Simulation summary

Li2AuBi (F-43m) was studied in r2SCAN, where its near-Fermi-level density of states (DOS, window half-width ≈ 0.2 eV) equals 0.109 states/eV per atom.